| Formula | Symmetry | System | Method | Remark | Substitution energy [eV] |
|---|---|---|---|---|---|
| Mg2SiO4 | P-3m1 | nitrogen dopant on an oxygen site (site 2 of 2), substitution level 1/24 | GGA-PBEsol | - | 5.53 |
| calcium magnesium fluoride (CaMgF4) | P4/mmm | scandium dopant on a calcium site, substitution level 1/4 | MACE-MPA-0 (machine-learned potential) | - | 0.72 |
| Ge4Si3C3 | Cm | Al substituting for Ge (site 3 of 4), 1 in 12 | r2SCAN+D3(BJ) | doubtful: it includes the strain energy of another functional's geometry | -1.28 |
| Au5Sn | R32 | Cd substituting for Sn, 1 in 4 | TPSS | doubtful: it includes the strain energy of another functional's geometry | 0.06 |
| L21 InAu2Lu | - | magnesium dopant on an indium site, substitution level 1/8 | PET-OMAD-S (machine-learned potential) | - | -0.44 |
| BeBr2 | P3121 | Au substituting for Be, 1 in 9 | r2SCAN+D3(BJ) | doubtful: it includes the strain energy of another functional's geometry | 3.64 |
| 2H-MoS2 | P6_3/mmc | phosphorus dopant on a sulfur site, 1-in-16 doping, with +1.5% equibiaxial strain parallel to (0001) | PBE+D2 | doubtful: it includes the strain energy of another functional's geometry | 1.67 |
| β-HGaO2 | Pmn21 | Sn substituting for Ga, 1 in 8 | PBEsol+D3 | doubtful: it includes the strain energy of another functional's geometry | 2.47 |